Simulation summary

DyCu2Si2(1 0 0) slab [I4/mmm], film thickness 3.9 Å by DFT-PBEsol => average distance from each atom to its closest neighbor 2.444 angstrom, geometric slab thickness excluding atomic radii 2.203 angstrom, shortest interatomic contact 2.329 angstrom
Ti4Ir3, thin (10-10)-oriented layer, ~13 Å thick, outermost Ti replaced by Nb by DFT-PBEsol => average distance from each atom to its closest neighbor 2.540 angstrom, vertical distance between the top and bottom atoms 12.29 angstrom, separation between a replacement atom and the closest atom in the rest of the thin film 2.564 angstrom
Pd2Zn5 [P4/mbm], (100) surface, 4.4 Å film by DFT (r2SCAN) => average distance from each atom to its closest neighbor 2.485 angstrom, geometric slab thickness excluding atomic radii 4.100 angstrom, shortest interatomic contact 2.471 angstrom
ZrAg4, thin (110)-oriented layer, approximately 14 Å thick, {210} in cubic notation, with zinc replacing the outermost silver by DFT-PBEsol => average distance from each atom to its closest neighbor 2.811 angstrom, vertical distance between the top and bottom atoms 12.56 angstrom, separation between a replacement atom and the closest atom in the rest of the thin film 2.741 angstrom
BaPdS2, thin (110)-oriented layer, ~11 Å thick, outermost Ba replaced by Pb by DFT-PBEsol => average distance from each atom to its closest neighbor 2.486 angstrom, vertical distance between the top and bottom atoms 9.229 angstrom, separation between a replacement atom and the closest atom in the rest of the thin film 2.752 angstrom
BaCaZnAs2(0 1 0) slab [Cmc21], film thickness 8.5 Å by hybrid DFT (HSE06) => average distance from each atom to its closest neighbor 2.767 angstrom, geometric slab thickness excluding atomic radii 6.590 angstrom, shortest interatomic contact 2.500 angstrom
Lu2S2Te(0 1 0) slab [Immm], film thickness 5.2 Å by hybrid DFT (HSE06) => average distance from each atom to its closest neighbor 2.651 angstrom, geometric slab thickness excluding atomic radii 3.287 angstrom, shortest interatomic contact 2.549 angstrom
Mg7In2 [P-31m], (11-20) surface, 8.3 Å film by DFT (r2SCAN) => average distance from each atom to its closest neighbor 2.926 angstrom, geometric slab thickness excluding atomic radii 5.983 angstrom, shortest interatomic contact 2.903 angstrom
BaRuPtO6(11-20) slab [P312], film thickness 5.3 Å by DFT (r2SCAN) => average distance from each atom to its closest neighbor 1.892 angstrom, geometric slab thickness excluding atomic radii 4.051 angstrom, shortest interatomic contact 1.729 angstrom
Hf3ZrS8 [R-3m], sheet, 2 layers by HSE06+D3 => average distance from each atom to its closest neighbor 2.536 angstrom, vertical distance between the top and bottom atoms 9.029 angstrom, average interlayer spacing 6.158 angstrom
TiAuAl [P-6m2], (11-20) surface, 8.7 Å film by DFT (r2SCAN) => average distance from each atom to its closest neighbor 2.633 angstrom, geometric slab thickness excluding atomic radii 6.892 angstrom, shortest interatomic contact 2.476 angstrom
HgZn4STe4(11-20) slab [R3m], film thickness 8.5 Å by hybrid DFT (HSE06) => average distance from each atom to its closest neighbor 2.540 angstrom, geometric slab thickness excluding atomic radii 7.530 angstrom, shortest interatomic contact 2.277 angstrom
Nb2Co3Zn2(0001) slab [R-3m], film thickness 6.3 Å by DFT-PBEsol => average distance from each atom to its closest neighbor 2.461 angstrom, geometric slab thickness excluding atomic radii 4.972 angstrom, shortest interatomic contact 2.443 angstrom
Y2Zr2O7(0 1 0) slab [C2/m], film thickness 9.4 Å by hybrid DFT (HSE06) => average distance from each atom to its closest neighbor 2.008 angstrom, geometric slab thickness excluding atomic radii 8.256 angstrom, shortest interatomic contact 1.925 angstrom
CsLi2BiBr6(11-20) slab [R-3], film thickness 6.9 Å by hybrid DFT (HSE06) => average distance from each atom to its closest neighbor 2.694 angstrom, geometric slab thickness excluding atomic radii 5.481 angstrom, shortest interatomic contact 2.460 angstrom
Pt2Ag5, thin (100)-oriented layer, approximately 9 Å thick, {310} in cubic notation, with mercury replacing the outermost silver by DFT-PBEsol => average distance from each atom to its closest neighbor 2.722 angstrom, vertical distance between the top and bottom atoms 7.822 angstrom, separation between a replacement atom and the closest atom in the rest of the thin film 2.715 angstrom